Simulation summary

CCSD(T) with measured sublimation enthalpies and rev-vdW-DF2's formation energy of the solid predicts that the reaction 2 Ni(dmap)2(g) + SiHCl3(g) + H2(g) → Ni2Si(s) + 2 Hdmap(g) + 2 CH3N(CH3)CH2C(CH3)O(g) + 3 HCl(g) (Hdmap: 1-dimethylamino-2-propanol, dmap: 1-dimethylamino-2-propoxide) has a Δ_rH(298 K) of 1.85 eV. ωB97M-V with measured sublimation enthalpies and rev-vdW-DF2's formation energy of the solid predicts that the reaction Ni(iPr-amd)2(g) + SiH2Cl2(g) → NiSi(s) + 2 CH3CH(CH3)NCHCH3(g) + 2 CH3CN(g) + C2H2(g) + 2 H2(g) + 2 HCl(g) (iPr-amd: N,N'-diisopropylacetamidinate) (remark: this method missed its lab check) has a Δ_rH(298 K) of 4.82 eV.